Calculated properties

Q: What does HISS give for the (010) surface of HgSbTeI in Cm (10.6 Å film)?
A: The ionization potential is 5.4 eV.

Task: estimate the EAM (force field) result for the (110) face of monoclinic Ti2Mo6Al intermetallic in C2/m (8.3 Å thick layer).
Answer: surface energy 2.2 J/m²

Q: What does PET-OMat-S (machine-learned potential) give for orthorhombic Fe8Ga intermetallic in Immm?
A: The volume is 12 Å³ per atom.

Task: estimate the DFT (LDA) result for the (111) face of cubic V (vanadium metal) in Im-3m (12.0 Å thick layer) (remark: doubtful: it includes the strain energy of another functional's geometry).
Answer: surface energy 2.9 J/m²
As measured, V (bcc, Im-3m) has a mean surface energy of 2.5 J/m².